Calculated properties

Q: What does HSE06 give for NiSn₄ (Fmmm, No. 69)?
A: The formation energy is 0.0 eV/atom.

Q: What does PET-MAD-S 1.6 (machine-learned potential) give for VAl (Cmcm, No. 63)?
A: The formation energy is -0.2 eV/atom.

Q: What does HSE06 give for Cu2ScInS3Te (P1) (remark: doubtful: it includes the strain energy of another functional's geometry)?
A: The formation energy is -0.9 eV/atom.

Task: estimate the rSCAN result for KNaYScTe₄ (P2/m, No. 10) (remark: doubtful: it includes the strain energy of another functional's geometry).
Answer: formation energy -1.5 eV/atom

Q: What does LDA give for Tl₂LiYI₆ (Fm3̄m, No. 225)?
A: The formation energy is -1.2 eV/atom.

Q: What does PBEsol give for Sr₂MgLi (P4mm, No. 99)?
A: The formation energy is 0.0 eV/atom.

Q: What does LDA give for CaB₂SiO₆ (R3̄, No. 148) (remark: doubtful: it includes the strain energy of another functional's geometry)?
A: The formation energy is -3.1 eV/atom.

Task: estimate the PBEsol result for Sc₈SiC₅ (I4̄, No. 82).
Answer: formation energy -0.5 eV/atom

Q: What does SevenNet-0 (machine-learned potential) give for SnGeTe₂ (Cm, No. 8)?
A: The formation energy is -0.2 eV/atom.

Q: What does MS-B86bl give for Sc₂ZnTiO₆ (R3̄, No. 148)?
A: The formation energy is -2.8 eV/atom.

Task: estimate the r2SCAN result for Au4In7Pd (P-43m).
Answer: formation energy -0.3 eV/atom

Task: estimate the PET-OMAD-S (machine-learned potential) result for AlGeSb (R3̄m, No. 166).
Answer: formation energy 0.1 eV/atom

Task: estimate the HSE06 result for TaIrAu (Imm2).
Answer: formation energy -0.4 eV/atom

Task: estimate the LDA result for RbMgSb (P4/nmm, No. 129).
Answer: formation energy -0.6 eV/atom

Q: What does SevenNet-l3i5 (machine-learned potential) give for Zr₂Se (P3̄m1, No. 164)?
A: The formation energy is -0.8 eV/atom.

Q: What does r2SCAN+rVV10 give for GaZrCN (R3m, No. 160)?
A: The formation energy is -0.5 eV/atom.